DFT results

compound, symmetry, method, remark, E_f [eV atom⁻¹]
monoclinic hafnium zirconium niobium oxide HfZrNb2O8, #8, DFT-PBEsol, -, -3.08
Sr3Sb2O4Te2, R-3m, r2SCAN+D3(BJ), doubtful: it includes the strain energy of another functional's geometry, -1.78
tetragonal aluminum iron nickel carbide AlFeNi2C, #123, DFT-PBEsol, -, -0.25
orthorhombic magnesium zinc lanthanum germanide MgZnLa2Ge2, #71, PET-MAD-S 1.6 (machine-learned potential), -, -0.68
tetragonal indium tungsten oxide In2WO6, #121, DFT-PBEsol, -, -1.80
tetragonal Mg4PbS3Se2, #107, WC, doubtful: it includes the strain energy of another functional's geometry, -1.22
In4B3P7, Imm2, DFT-PBEsol, -, -0.02
orthorhombic titanium cobalt germanide TiCoGe, #62, DFT-PBEsol, -, -0.69
Pd2Ni3In3, P-62m, DFT-r2SCAN, -, -0.16
orthorhombic Fe-Al-Pb compound Fe14AlPb, #65, GAM, doubtful: it includes the strain energy of another functional's geometry, 0.16
CaLi2SiTe4, I-42m, DFT-PBEsol, -, -0.77
tetragonal Au-In-Sn compound Au3In4Sn, #99, DFT-r2SCAN, -, -0.06